Simulation summary

Q: What does r2SCAN give for Ta2Y5LaO14 (P1, #1) (two dopants in close proximity)?
A: The computed largest energy gap near the Fermi level is 4.083 eV and the computed E_gap (HOMO-LUMO) is 4.083 eV.

Q: What does r2SCAN give for the Zn2AgHf2(100) surface (P4/mbm, #127) (10.0 Å thin film)?
A: The computed electronic band gap is 0.00 eV.